Simulation summary

According to r2SCAN, the (150) surface of LaCoSi2 [Cmcm] has a WF of 3.6 eV. According to r2SCAN, Ti4O5N [I212121] has a max. atomic moment of 0.62 μB, a magnetisation μ$_{0M}$ of 0.32 T, an absolute value of the spin polarization at E$_F$ of 88 % and a FM stabilisation energy against the most favourable competing order of 9 meV per magnetic atom. At the r2SCAN level, Nd$_2$Fe$_3$CoSi$_4$ [C222] shows a bulk modulus of 109 GPa. According to r2SCAN, MnRhSi(2 1 0) surface [Pnma] has a surface formation energy of 1.9 J/m^2.